First-principles data

bcc W Σ3 (111)[1-10] symmetric tilt GB with Cl at the boundary, with 1.44 solute atoms per square nanometre by DFT-PBEsol (remark: the same calculation in r2SCAN missed its lab check) → E_seg at the most stable site (reference: most stable site in bulk W, negative = bound) -2.16 eV